DFT results

HSE06 hybrid DFT run on V4W (I4/m, No. 87) (remark: without LO-TO splitting) finished: highest zone-center phonon frequency = 262 cm⁻¹